DFT results

With rev-vdW-DF2, we obtain for the Langmuir–Hinshelwood step acac(a) + N2H4(a) → Hacac(a) + NH2NH(a) over Rh(211) (Hacac: acetylacetone (enol), acac: acetylacetonate) (remark: not checked against measurements) a reaction energy at infinite separation of the adsorbed species of -0.12 eV. Calculations on the reaction H* + H* → H2(g) (recombinative desorption) at neighbouring atoms of two dimers in one row (Ge-H and Ge-H) on H-covered pseudomorphic Si0.75Ge0.25(001)-2×1 with the in-plane lattice of Si, film strain −1.0% (2.36 nm² cell) with r²SCAN+rVV10 (remark: not checked against measurements; one random arrangement of the alloy) yield an energy change of reaction, final state = separated products of 1.73 eV, a surface reaction energy excluding product desorption of 1.68 eV and an energy cost of desorbing the gaseous product from the surface of 0.05 eV. Calculations on the reaction AlBr* → Al* + Br* on W(110) with r²SCAN+rVV10//rev-vdW-DF2 (remark: this method puts whole depositions too far uphill) yield a reaction energy at infinite separation of the adsorbed species of -0.40 eV. With RPBE//rev-vdW-DF2, we obtain for the reaction CH2NH2* → CH2* + NH2* on Mo(111) (remark: not checked against measurements) a reaction energy at infinite separation of the adsorbed species of -0.78 eV. With optB88-vdW//r²SCAN+rVV10, we obtain for the reaction SiMe2(NMe2)2 → SiMe2(NMe2)* + NMe2* (SiMe2(NMe2)2 = bis(dimethylamino)dimethylsilane) on bare TiN(100) slab (1.16 nm² cell) (remark: not checked against measurements) an annealed-surface reaction energy, separated reactants to adsorbed products of -1.42 eV. With optB88-vdW//rev-vdW-DF2, we obtain for the reaction CH3CHCHC* → CH2CHCHC* + H* on Al-terminated θ-CuAl2(001) (remark: not checked against measurements) a reaction energy at infinite separation of the adsorbed species of 0.17 eV. Calculations on the step SiI* + H* → HI* + Si* on the (111) facet of Cu with optB88-vdW//rev-vdW-DF2 (remark: not checked against measurements) yield a reaction energy at infinite separation of the adsorbed species of 1.27 eV. With r²SCAN+rVV10//rev-vdW-DF2, we obtain for acac ligand loss from Al(N(CH3)2)2(acac)* to give Al(N(CH3)2)2* and acac* on the Al/Ir termination of IrAl(110) (acac: acetylacetonate) (remark: this method puts whole depositions too far uphill) a reaction energy at infinite separation of the adsorbed species of 0.36 eV. Calculations on the reaction Si-CH3 + HF → Si-F + CH4 of one molecule with one Si-CH3 bond in carbon-doped oxide (SiCOH) with one CH3 per Si (amorphous Si22C22O33H66 model) (at one 1.84 Å bond picked as typical, with the attacked Si bonded to 3 O and 1 C, and the leaving C to 3 H and 1 Si at angles of 110°, 111° and 113° to the bond) with rev-vdW-DF2 on r²SCAN+rVV10 geometries (remark: the same calculation in r2SCAN+rVV10 missed its lab check on reaction energies; the glass is a bond-switching model) yield a net reaction energy (zero at infinitely separated molecule and glass, byproduct evolved as free gas, exothermic negative) of -1.44 eV. With r²SCAN+rVV10, we obtain for the reaction O-H* + MoF6 → O-MoF5* + HF at a full inhibitor layer of butylphosphonic acid (bound by BuPO3H2 + OH* → PC4H10O3* + H2O; 3.4 per nm²), less one molecule per cell, on a-SiO2 with an OH site density of 4.1 sites/nm² (1.45 nm² cell) (remark: not checked against measurements; one patch of a glass that a learned potential made; the separated products may be too high; the slab has a lower form) an overall reaction energy, separated reactants to separated products of 0.09 eV. With RPBE//rev-vdW-DF2, we obtain for hydrogen transfer from adsorbed Si2H6 to the Si-terminated (10-11) surface of hexagonal MoSi2 to form adsorbed SiH3SiH2 (remark: not checked against measurements; a bond is so stretched that an adsorbate may be little more than its pieces) a reaction energy at infinite separation of the adsorbed species of -0.65 eV. With rev-vdW-DF2//r²SCAN+rVV10, we obtain for the reaction MoO2Cl* + H2 → MoHO2* + HCl on amorphous HfO2 with 6.7 OH/nm², functionalized by O-H* + MoO2Cl2 → O-MoO2Cl* + HCl (1.19 nm² cell) (remark: not checked against measurements; one patch of a glass that a learned potential made; the gaseous product is hardly bound there) an energy change of reaction from isolated reactants to adsorbed products of 1.25 eV.